DFT results

Q: What does r2SCAN+rVV10 give for a (10-10) slab of CsNaSe2 in P6_3/mmc, hexagonal?
A: The semilocal ionization energy is 3.46 eV and the semi-local DFT electron affinity (EA) is 2.65 eV.